Simulation summary

We ran DFT-r2SCAN on AlGaRu$_8$TaZr$_5$ (space group P2/m, no. 10) and found that its avg. distance from Ga to its 14 NNs is 2.929 Å and its avg. distance from Al to its 14 NNs is 2.920 Å.

We ran DFT-PBEsol on Mn4Ir2Rh4Pt2AlGa3 (space group Fmm2) and found that its avg. distance from Ga to its 14 NNs is 2.781 Å.